DFT results

amorphous SiO2 with 4.1 OH per nm², reaction O-[C8H11O2Si]* + HfCp(NMe2)3 → O-Hf(C5H5)(NMe2)2* + [C8H11O2Si]NMe2 (HfCp(NMe2)3 = (cyclopentadienyl)tris(dimethylamido)hafnium) at a full inhibitor layer of trimethoxy(phenyl)silane (bound by SiPh(OMe)3 + H* → SiC8H11O2* + CH4O; 2.1 per nm²), 1.45 nm² cell, gas at 10 Pa by transition-state theory on r²SCAN+rVV10 (remark: not checked against measurements; one patch of a glass that a learned potential made; the slab has a lower form; with estimated vibrations) -> log10 of the prefactor of the reaction from the adsorbed state in s⁻¹ at 250 °C 8.6, log10 of the first-order rate constant for reaction of the adsorbed species, in s⁻¹, at 250 °C -15.4